Computed values

- rhombohedral Al5 Ti2 in R-3m, rhombohedral, neutral Al vacancy (V_{Al}) (site 3 of 3), 28-atom cell, Ti-rich: optB88-vdW (remark: doubtful: it includes the strain energy of another functional's geometry) formation energy 0.36 eV
- Be12Pt in I4/mmm, neutral Be vacancy (site 2 of 3), 52-atom cell, Pt-rich: MACE-MPA-0 (machine-learned potential) formation energy 0.49 eV
- monoclinic Al6 Nb1 Ta1 in C2/m, monoclinic, neutral Al vacancy (V_{Al}) (next to 8 Al, 2 Nb and 2 Ta), 24-atom cell, from the pure elements: DFT (PBEsol) formation energy 2.38 eV
- monoclinic Al1 In1 N5 Sc3 in Cm, monoclinic, neutral N vacancy (V_{N}) (site 3 of 5), 30-atom cell, from the pure elements: DFT (r2SCAN) (remark: doubtful: it includes the strain energy of another functional's geometry) formation energy 3.42 eV
- tetragonal Al3 Ru2 in I4/mmm, tetragonal, neutral Al vacancy (V_{Al}) (next to 9 Al and 5 Ru), 45-atom cell, Ru-rich: LAK (remark: doubtful: it includes the strain energy of another functional's geometry) formation energy 1.63 eV
- triclinic Al4 In1 Sb5 in P1, triclinic, neutral Al vacancy (V_{Al}) (site 4 of 4), 30-atom cell, from the pure elements: DFT (r2SCAN) (remark: doubtful: it includes the strain energy of another functional's geometry) formation energy 2.23 eV
- tetragonal Nb1 O6 Ru1 Sr2 in I4/m, tetragonal, neutral O vacancy (V_{O}) (6-fold site), 30-atom cell, from the pure elements: PW91 (remark: doubtful: it includes the strain energy of another functional's geometry) formation energy 4.86 eV
- Pt6InSb in P4/mmm, neutral Sb vacancy, 32-atom cell, from the pure elements: MACE-MPA-0 (machine-learned potential) formation energy 1.58 eV
- Pb4TeSe3 in Pm-3m, neutral Te vacancy, 32-atom cell, from the pure elements: DFT-LDA (remark: doubtful: it includes the strain energy of another functional's geometry) formation energy 1.80 eV
- monoclinic Bi2 S1 Sb2 Te5 in Cm, monoclinic, neutral Sb vacancy (V_{Sb}) (site 1 of 2), 30-atom cell, from the pure elements: r²SCAN+D3(BJ) (remark: doubtful: it includes the strain energy of another functional's geometry) formation energy 2.61 eV
- orthorhombic Ba2 O6 Sn1 Ti1 in Amm2, orthorhombic, neutral O vacancy (V_{O}) (next to 1 Sn and 1 Ti), 30-atom cell, from the pure elements: SevenNet-0 (machine-learned potential) formation energy 3.94 eV
- ScZrCo4 in F-43m, neutral Sc-on-Co antisite, 24-atom cell, from the pure elements: DFT (PBEsol) formation energy 1.60 eV
- trigonal Ga1 In2 Sb3 in P3m1, trigonal, neutral Sb vacancy (V_{Sb}) (next to 1 Ga and 3 In), 24-atom cell, from the pure elements: PET-OMat-S (machine-learned potential) formation energy 1.99 eV
- rhombohedral C1 N1 Ti1 V1 in R3m, rhombohedral, neutral H at an interstitial site (H_{i}), 28-atom cell, from the pure elements: r²SCAN+rVV10 (remark: doubtful: it includes the strain energy of another functional's geometry) formation energy 1.57 eV
- layered LiTiO2 in R-3m, neutral O vacancy, 28-atom cell, from the pure elements: DFT (PBEsol) formation energy 5.83 eV
- trigonal Al3 In1 N4 in P3m1, trigonal, neutral N vacancy (V_{N}) (site 1 of 4), 32-atom cell, from the pure elements: DFT (PBEsol) formation energy 5.36 eV
- rhombohedral Li2 Nb1 O6 Ta1 in R3, rhombohedral, neutral Nb on the Ta site (Nb_{Ta}), 40-atom cell, from the pure elements: PW91 (remark: doubtful: it includes the strain energy of another functional's geometry) formation energy 0.64 eV
- Ga3AlP3As in R3m, neutral As vacancy, 32-atom cell, from the pure elements: DFT (PBEsol) formation energy 3.05 eV
- CuAu-ordered Ga2SbAs in P-4m2, tetragonal, neutral As on the Ga site (As_{Ga}), 32-atom cell, from the pure elements: PBE+D3(BJ) (remark: doubtful: it includes the strain energy of another functional's geometry) formation energy 1.50 eV
- rhombohedral Mo1 S4 W1 in R3m, rhombohedral, neutral S on the W site (S_{W}), 24-atom cell, from the pure elements: PET-OMat-S+D3(BJ) (machine-learned potential) formation energy 6.02 eV
- monoclinic Al2 Ga2 In1 N5 in Cm, monoclinic, neutral N vacancy (V_{N}) (next to 4 Al), 30-atom cell, from the pure elements: DFT (r2SCAN) formation energy 5.96 eV
- trigonal Mg2 O3 Zn1 in P-3m1, trigonal, neutral O vacancy (V_{O}) (next to 6 Mg), under +1.2% of biaxial strain in the (0001) plane ({111} on the underlying cubic axes), 24-atom cell, from the pure elements: DFT-LDA formation energy 7.32 eV
- monoclinic Ge1 Si2 in C2/m, monoclinic, neutral Ge vacancy (V_{Ge}), under -3% of biaxial strain in the (001) plane ({311} on the underlying cubic axes), 36-atom cell, Ge-rich: PBE+D3(BJ) (remark: doubtful: it includes the strain energy of another functional's geometry) formation energy 2.46 eV
- LaMg4Si3 in P4/mmm, neutral Si vacancy (8-fold site), 32-atom cell, from the pure elements: MACE-MPA-0 (machine-learned potential) formation energy 1.06 eV